Computed values

Task: estimate the r²SCAN result for the (100) surface of Ba5SrMg4 [#123] (top layer 4 Mg (out of SrMg4), then 5 Ba and, on the other side, top layer Sr (out of SrMg4), then 5 Ba).
Answer: average surface energy of the two slab faces 0.50 J/m^2 and mean tensile surface stress averaged over in-plane directions 0.2 N/m